Simulation summary

AlIr3Y2 (R-3m, no. 166) by r²SCAN, Reuss's bound at 300 K -> bulk modulus in the Reuss approximation at T = 300 K from the r2SCAN meta-GGA 165.4 GPa
AlN (Fm-3m, no. 225) by r2SCAN -> calculated bandgap 5.52 eV; vs measured: AlN (wurtzite, P63mc): band gap = 6.2 eV (298 K)